First-principles data

1. monoclinic CoGeO3 (C2/c, #15): r2SCAN+U root-mean-square displacement of oxygen atoms along a at 298 K 0.081 Å, r.m.s. amplitude of vibration of oxygen parallel to the b axis at 298 K 0.081 Å, root mean square atomic displacement (O, ∥ c, 298 K) 0.077 Å